DFT results

Calculations on a (11-20) slab of CaNbB4 (P6/mmm, no. 191) (6.2 Å slab) with PBEsol yield an E_surf of 2.85 J/m^2.